Computed values

1. ScSi (Cmcm, #63), 0.2 at.% excess Si: PBEsol + dilute-defect thermodynamics (remark: the same calculation in r2SCAN missed its lab check on diffusion in compounds) c-axis effective activation energy for diffusion mediated by Sc vacancies at 300 °C, E_f + Em 3.20 eV, c-axis effective activation energy for diffusion mediated by Si vacancies at 300 °C, E_f + Em 4.17 eV, total effective activation energy Qc for diffusion parallel to the c axis by the Sc antisite/vacancy defect pair at 300 °C, sum of formation and migration terms 10.96 eV, Q2V,eff (∥ c, 300 °C), E_f,2V + Em,2V 5.01 eV, effective activation energy of Sc interstitial diffusion along the c axis at 300 °C (formation + migration) 7.61 eV, effective activation energy of Si interstitial diffusion along the c axis at 300 °C (formation + migration) 3.17 eV